Mn2CoAl (F-43m) was studied in r2SCAN (remark: doubtful: the run may have ended in a false, metastable or unconverged electronic or spin state), where its highest spin magnetic moment among all atomic sites equals 3.664 μ_B.
Within HSE06, a Ba-on-Rb substitution (Ba_Rb) in tetragonal RbK₄CuO₂Se (P4/mmm) (1 in 4) is found to have a highest spin magnetic moment among all atomic sites of 0.078 μ_B.
A P-on-S substitution (P_S) (site 2 of 5) in monoclinic MgCd₄S₅ (Cm) (1 in 15) was studied in PBEsol, where its highest spin magnetic moment among all atomic sites equals 0.196 μ_B.
Within PBEsol, a Zn-on-Al substitution (Zn_Al) in GdAlO₃ perovskite (Pnma) (1 in 8) is found to have a highest spin magnetic moment among all atomic sites of 6.866 μ_B.